Simulation summary

GaVO4 [Cmcm], Ga vacancy defect by r2SCAN with HSE06 band edges (remark: further charges may be stable) => emission linewidth at room temperature for electron capture by the -2 charge state 0.75 eV
(001) Na2CrO4·4H2O surface [P21/c], terminated by a half layer of Na over H, O, O, H, NaOH, O2H2, OH, H, H, 2 O, Cr, Cr, 2 O, H, H, OH, O2H2, NaOH, H, O, O, H, 2 Na and H, from the bulk band edges by hybrid DFT (HSE06) => ionization potential (IP) 7.3 eV
Ag2Cu(NO3)4 [P-1], neutral Ag vacancy defect, site 2i at 0.06 0.8 0.53, Ag-rich by DFT (r2SCAN) => unrelaxed defect formation energy 1.47 eV, net magnetic moment change Δμ -1 Bohr magnetons
Si, substitutional Al atom complexed with the Si self-interstitial by hybrid DFT (HSE06) (remark: Al_Si–Si_i(+2) has rearranged away from the named sites) => complex binding energy for Al_Si′ + Si_i^{••} + h⁺ → (Al_Si-Si_i)^{••} (> 0 is attractive) 2.10 eV